DFT results

r²SCAN predicts that alpha-MnSe has a largest atomic magnetic moment of 4.37 μ_B, a spontaneous magnetization of 0.00 T and an energy of the lowest non-ferromagnetic order relative to the ferromagnetic state of -94 meV per magnetic atom. r²SCAN gives VCrH₃ (#67) a largest atomic magnetic moment of 2.37 μ_B, a spontaneous magnetization of 0.00 T and an abs((N_↑ − N_↓)/(N_↑ + N_↓)) at E_F of 0.0 %.